Simulation summary

Calculations on PuMgCa2O6 (P2_1/c) with r²SCAN yield a m*_DOS (electrons) of 6.0 m₀, a CB effective density of states at 300 K of 3.7e+20 cm⁻³, an energy difference from the first conduction band to the next with the same spin of 0.00 eV, a separation between the spin-up and spin-down conduction band minima of 0.63 eV, a hole effective mass mh* of 4.5 m₀ and a density-of-states mass md* for holes of 3.5 m₀.

Calculations on Ta4BaS8 (P-1) with HSE yield a theoretical fundamental gap including spin–orbit effects of 0.00 eV.

With r²SCAN, we obtain for BaTb2ZnO5 (Pnma) a n(Ba 5p) per atom summed over filled states of 5.9, a centre of gravity of the occupied Ba 5p states with respect to the top of the valence band of -11.42 eV, a n(Tb 5d) per atom summed over filled states of 1.3, a centre of gravity of the occupied Tb 5d states with respect to the top of the valence band of -2.83 eV, a n(Zn 3d) per atom summed over filled states of 9.9 and a centre of gravity of the occupied Zn 3d states with respect to the top of the valence band of -5.11 eV.

With r²SCAN, we obtain for Ga4InPd3Sr2 (P-4m2) a magnitude of the In quadrupole coupling constant of 96.9 MHz and a highest-frequency In NQR line of 16.2 MHz.

With r2SCAN+rVV10, we obtain for C10H9N (P2_1/c) an E_hull of 147 meV per atom, a cohesion energy of 5.17 eV per atom and a D_calc of 1.33 g/cm³.

With r²SCAN, we obtain for Ti4La4BaO15 (P3c1) a ΔEf of -3.60 eV per atom.

With r2SCAN+U, we obtain for VMnO3 (P-1) a ratio of bulk modulus to shear modulus of 2.46, a longitudinal sound velocity of 7.30 km s⁻¹, a shear wave velocity of 3.75 km s⁻¹, an average sound speed v_avg of 4.20 km s⁻¹, a Debye temp. of 569 K and a minimum lattice thermal conductivity κ_min of 1.7 W/mK.

Calculations on AgAl5 (P4/mmm) with r²SCAN yield an interband contribution to ε2 at 0.5 eV of 164, an interband contribution to ε2 at 0.75 eV of 77, an interband contribution to ε2 at 1 eV of 51, an interband contribution to ε2 at 1.25 eV of 37, an interband contribution to ε2 at 1.5 eV of 28 and an interband contribution to ε2 at 2 eV of 32.

With r²SCAN, we obtain for PtTi2P2 (P6_3/mmc) an elastic shear modulus of 37.1 GPa, a Young's modulus (Y) of 103 GPa, a Poisson ratio of 0.39, a D_calc of 7.44 g/cm³, a bulk modulus −V(∂P/∂V) of 148 GPa and an A^U of 3.2.

Calculations on K3ReO2C4N4 (P-1) with r²SCAN yield a zz component of the Re electric-field-gradient tensor in its principal axis system of -33.8 ×10²¹ V/m², a Re quadrupolar asymmetry parameter ηQ of 0.11, a magnitude of the Re quadrupole coupling constant of 1583 MHz, a highest-frequency Re NQR line of 474 MHz, a zz component of the O electric-field-gradient tensor in its principal axis system of -7.09 ×10²¹ V/m² and an O quadrupolar asymmetry parameter ηQ of 0.03.

With r²SCAN, we obtain for CaRh4B4 (P42/n) a nearest-neighbour B–B distance of 1.84 Å, a nearest-neighbour Rh–B distance of 2.11 Å and a nearest-neighbour Ca–B distance of 2.95 Å.

Calculations on Al2GaTi (P4/mmm) with r²SCAN yield a volume per atom of 15.3 Å^3/atom.